Computed values

Compound & Symmetry & Functional & Remark & Formation energy [eV/atom] & measured \\
\hline
HfSnO$_4$ & P$\bar{4}$m2, No. 115 & DFT-LDA & - & -2.88 & - \\
YAgTi$_2$O$_6$ & I$\bar{4}$2m, No. 121 & r2SCAN meta-GGA & - & -2.99 & - \\
GeTe & F$\bar{4}$3m, No. 216 & rev-vdW-DF2 & - & 0.19 & GeTe (R3m): formation enthalpy = -7.8 kcal/mol (298 K) \\
IrCo3Si4 & R3 & RPBE & doubtful: it includes the strain energy of another functional's geometry & -0.50 & - \\